| Formula | System | Method | Remark | e²qQ/h of ²⁷Al [MHz] |
|---|---|---|---|---|
| alpha-Al<sub>2</sub>O<sub>3</sub> | complex of a hafnium atom occupying an aluminum lattice site and a missing aluminum atom, charge -3, spin 1/2, about C1 symmetry, nucleus: Al with 6 O at 1.86 to 1.95 Å, part of the defect, 3.58 Å from the atom with the most spin | PBEsol on HSE06 geometries | the sign means little, as η is near 1 | 4.96 |